{"compound": "trigonal ZnB2C8N8", "space_group": "P-3m1", "method": "r2SCAN+rVV10", "G [GPa]": 8.3, "modulus of elasticity in tension [GPa]": 22.0, "Poisson's ratio ν": 0.33, "ρ [g/cc]": 1.73, "bulk modulus of elasticity [GPa]": 20.8, "universal anisotropy index A^U": 2.0}
{"compound": "tetragonal Mo5B2As", "space_group": "I4/mcm", "method": "r²SCAN", "G [GPa]": 108, "modulus of elasticity in tension [GPa]": 286, "Poisson's ratio ν": 0.32, "ρ [g/cc]": 9.33, "bulk modulus of elasticity [GPa]": 269, "universal anisotropy index A^U": 0.74}
{"compound": "orthorhombic Sr2Ru2GeN", "space_group": "Immm", "method": "r²SCAN", "G [GPa]": 37.0, "modulus of elasticity in tension [GPa]": 97.9, "Poisson's ratio ν": 0.32, "ρ [g/cc]": 6.11, "bulk modulus of elasticity [GPa]": 82.4, "universal anisotropy index A^U": 2.8}
{"compound": "monoclinic Ba3Ag2Te4", "space_group": "C2/m", "method": "r2SCAN+rVV10", "G [GPa]": 17.4, "modulus of elasticity in tension [GPa]": 44.9, "Poisson's ratio ν": 0.29, "ρ [g/cc]": 6.09, "bulk modulus of elasticity [GPa]": 35.4, "universal anisotropy index A^U": 0.52}